First-principles data

formula & system & method & remark & result \\
\hline
reaction Ru(CH2CHCHCH2)(PhEt)* → Ru(PhEt)* + CH2CHCHCH2* on Ru(0001) & PhEt: ethylbenzene & rev-vdW-DF2 & this method missed its lab check; DFT didn't follow the whole path & transition-state energy relative to the adsorbed reactant 0.51 eV; TS energy vs. gas-phase reactant -2.87 eV \\
dissociation of adsorbed N$_{2}$H$_{4}$ into 2 adsorbed NH$_{2}$ on Mo(110) at a F precoverage of 10.7 nm⁻² & 1.12 nm² surface supercell & RPBE//rev-vdW-DF2 & the layer has a lower arrangement that the search missed & transition-state energy relative to the adsorbed reactant 0.88 eV; reverse activation barrier from the separately adsorbed products 2.66 eV; transition-state energy relative to that on the clean surface, both referenced to the gas phase 0.17 eV \\
reaction Rh(acac)(cod)* → Rh(cyclo[CH2CH2CHCHCH2CHCHCH])(acac)* + H* on Rh(211) & acac: acetylacetonate, cod: 1,5-cyclooctadiene & RPBE//rev-vdW-DF2 & - & transition-state energy relative to the adsorbed reactant 1.21 eV; TS energy vs. gas-phase reactant 1.31 eV \\